Simulation summary

FeO₂Sr (P4/mmm, tetragonal), constrained to the CaFeO₂ lattice
functional: PBE
mean distance to the closest neighbouring atom: 2.074 Å
Sr-site bond length averaged over the 8 nearest neighbours: 2.509 Å

dhcp Al (P63/mmc), started as P63/mmc
functional: revPBE+D3(BJ)
mean density of states in a window of roughly ±0.2 eV centred on E_F: 0.374 states/eV per atom
VRH shear modulus G: 43.55 GPa
Hill-averaged Young's modulus: 113.2 GPa
energy relative to fcc: 17.88 meV atom⁻¹
measured: Al (Fm-3m): shear modulus = 26 GPa (bulk), Young's modulus = 71 GPa (in tension)

GaAlAsSb (R3m), -2% biaxial strain in the (10-10) plane
functional: HSE06@PBE
calculated min. direct gap: 0.957 eV

ordered MgS₀.₆Se₀.₄ (Cm, monoclinic)
functional: AM05
remark: doubtful
direction-averaged hole mass m_h (harmonic mean): 0.964 m₀

ordered W₀.₅Mo₀.₅S₀.₇₅Se₁.₂₅ (P3m1, trigonal), (0001) plane strained biaxially by +1.5%, remaining dimensions unchanged
functional: PET-OMat-S+D3(BJ) (machine-learned potential)
energy relative to the unstrained structure: 6.429 meV atom⁻¹
half-trace of the in-plane stress tensor (compression negative): 3.522 GPa

Pb5C4Ge (P3m1), at 1 GPa
functional: r2SCAN
mean density of states in a window of roughly ±0.2 eV centred on E_F: 0.220 states/eV per atom

ordered Ga₀.₅Al₀.₅As (P3m1, trigonal)
functional: PBEsol
effective mass of electrons: 0.07 m₀

ordered CdS₀.₂Te₀.₈ (I4/mmm, tetragonal)
functional: PBE
volume: 27.5 Å3/atom

MnSe₃Sn (R3, rhombohedral), +1% [0001] uniaxial strain
functional: PBEsol
net spin moment: 0.69 μ_B/atom

HSeY (P-6m2, hexagonal)
functional: LDA
wavenumber of the lowest-lying optical phonon at the Brillouin zone centre (negative if imaginary): 197.0 cm⁻¹

Co₃Fe₂Ni₃ (P-4m2, tetragonal), -0.8% isotropic strain within the (001) plane
functional: MEAM (force field)
energy relative to the unstrained structure: 1.229 meV atom⁻¹
half-trace of the in-plane stress tensor (compression negative): -2.215 GPa

S₂Se₄Sn₃, nanosheet, uniaxially strained in-plane by +2%, normal to a shortest lattice vector
functional: GLLB-SC
effective mass of electrons: 0.36 m₀